formula; symmetry; method; remark; electron effective mass [m_e]
Al3PAs2; I-4m2; PBEsol+D3; doubtful; 0.32